Calculated properties

1. a-InGaO (In:Ga = 1:1), O atom (bonded to 2 In and 1 Ga; 2.57 Å from the defect) at interstitial H (charge -1; as a hydroxyl; nearest metals Ga at 2.5 Å, In at 2.5 Å, In at 2.7 Å, In at 2.7 Å and In at 2.8 Å): HSE06 on r²SCAN geometries (remark: such values missed their lab check; a learned potential made the glass; it may ionize in a larger cell; metals trap two of the electrons, and in HSE06 such forms are almost never as stable as charge +1; includes a lasting rearrangement of the glass) C_Q (e²qQ/h) of ¹⁷O 5.28 MHz
2. thermal ALD of CoSi2 on Co/Si-terminated CoSi2(110) from Co(EtCp)2, then SiH2I2, doses: 10 Pa for 2 s then 100 Pa for 10 s, with 5 s purges: a mean-field microkinetic model on optB88-vdW//rev-vdW-DF2 (worse than guessing on published processes) (remark: this model missed its lab check; growth from the precursor alone may be false; the model has no sink for the precursor's carbon, so any that stays limits growth; no growth of CoSi2, with solid C favoured; that may be false, as this functional puts deposition too far uphill; not yet steady) net growth per cycle of cobalt at a deposition temperature of 300 °C 0.014 atoms/nm², net growth per cycle of silicon at a deposition temperature of 300 °C 0.028 atoms/nm²